Computed values

Sc5Au3 (P4/mmm); r²SCAN (remark: without LO-TO splitting); highest zone-center phonon 231 cm⁻¹
ZnAl4As4Te (R3m); SG4 (remark: without LO-TO splitting); highest zone-center phonon 366 cm⁻¹
ZrTeFI (R3m); rVV10 (remark: without LO-TO splitting); highest zone-center phonon 299 cm⁻¹
Zr4WMn5 (P4/mmm); PBEsol (remark: without LO-TO splitting); highest zone-center phonon 288 cm⁻¹
BaSrSe2O8 (P-3m1); LDA (remark: without LO-TO splitting); highest zone-center phonon 840 cm⁻¹
In2GaPSb2 (I-4m2); MACE-MPA-0 (machine-learned potential) (remark: without LO-TO splitting); highest zone-center phonon 283 cm⁻¹
ordered Mg0.25Zn0.75Se (P-4m2); PBEsol (remark: without LO-TO splitting); highest zone-center phonon 329 cm⁻¹
Hg2PoTe (P4/mmm), +1% uniaxial strain along [110]; r²SCAN (remark: without LO-TO splitting); highest zone-center phonon 112 cm⁻¹
Mg3Pb3Se2Te4 (P3m1); PBEsol (remark: without LO-TO splitting); highest zone-center phonon 275 cm⁻¹
Ti4ZrFe5 (P4/mmm); LDA (remark: without LO-TO splitting); highest zone-center phonon 389 cm⁻¹
Nb8Fe (I4/mmm); MACE-MPA-0 (machine-learned potential) (remark: without LO-TO splitting); highest zone-center phonon 221 cm⁻¹
Zr2Co3Ni (R-3m); SevenNet-l3i5 (machine-learned potential) (remark: without LO-TO splitting); highest zone-center phonon 308 cm⁻¹
Ag8Co (I4/mmm); SevenNet-l3i5 (machine-learned potential) (remark: not the ground state; without LO-TO splitting); highest zone-center phonon 150 cm⁻¹
TiAgGe2 (P4/nmm); PET-MAD-S 1.6 (machine-learned potential) (remark: without LO-TO splitting); highest zone-center phonon 257 cm⁻¹
MnRhIr6 (Fmmm); MACE-MPA-0 (machine-learned potential) (remark: without LO-TO splitting); highest zone-center phonon 208 cm⁻¹
In6BAsP2Sb4 (Cm); PET-MAD-S 1.6 (machine-learned potential) (remark: without LO-TO splitting); highest zone-center phonon 609 cm⁻¹